Calculations on RuAsTe (P2₁/c) (at T = 600 K) with r²SCAN yield a frequency below which heat is carried (50%) of 74 cm-1 and a frequency below which heat is carried (90%) of 164 cm-1.
With HSE, we obtain for BaRh(PO4)2 (C2/m) an electronic permittivity of 3.85, a refractive index of 1.96, a birefringence of 0.244, a reflectance below the gap of 0.105 and an electronic polarisability of 18.9 Å³ per formula unit.
Calculations on n-type conduction in ordered Mg₀.₂₅Hg₀.₇₅Se (I4̄2m) with HSE06+SOC yield a Seebeck coefficient at 300 K (doping 1e+18 per cm³) of -172 μV/K and a Seebeck coefficient at 300 K (doping 1e+19 per cm³) of -55 μV/K.
With r2SCAN+SOC, we obtain for 2-manganese tetraphosphide (P1̄) (remark: The undoped crystal's own electrons and holes change the coefficient by 10 μV/K or more up to 10¹⁸ per cm³ at 600 K and up to 10²⁰ at 900 K, and the second set's often at heavier doping and lower temperature too. Those values, of which some even have their sign reversed, hang on the gap, and on giving electrons and holes the same relaxation time. r2SCAN usually makes a gap too narrow. HSE06 gives these bands a gap of 1.52 eV) a undoped carriers of each sign (300 K) of 2.6e+14 per cm³, a undoped carriers of each sign (600 K) of 4.7e+17 per cm³ and a undoped carriers of each sign (900 K) of 8.7e+18 per cm³.